DFT results

Formula, Space group, Method, Result
C11H23N3OS2, No. 2, r2SCAN+rVV10, carbon 2p occupation number per atom 2.8; C 2p-band center vs. VBM (occupied states) -5.97 eV; hydrogen 1s occupation number per atom 0.6; H 1s-band center vs. VBM (occupied states) -6.00 eV; oxygen 2p occupation number per atom 4.7; O 2p-band center vs. VBM (occupied states) -4.55 eV
EuPdSn, No. 62, r²SCAN, magnitude of the Pd quadrupole coupling constant 125 MHz; position of the highest-frequency peak in the palladium NQR spectrum 37.1 MHz; principal component of the electric field gradient at the tin site 9.91 ×10²¹ V/m²; Sn-site field-gradient asymmetry parameter 0.67
AsBaPt2Sn, No. 11, r²SCAN, resistivity–mean free path product along the worst axis 60.6 ×10⁻¹⁶ Ω m²
CaMg5Pd6, P2/m, r²SCAN, density of states at the Fermi energy 0.33 per eV per atom
Au5Sn6, No. 12, r²SCAN, reflectivity at 450 nm 74 %; reflectivity at 550 nm 76 %; reflectivity at 633 nm 76 %; reflectivity at 650 nm 76 %
NbPtAuZn, P4mm, r²SCAN, real part of the dielectric function at 633 nm -6.8; Im(ε) at 633 nm 18
AuBa2O6Y, No. 225, r²SCAN, compression modulus 142 GPa
ordered SrSn1.5Ge0.5, No. 25, r²SCAN, average volume per atom 31.5 Å³/atom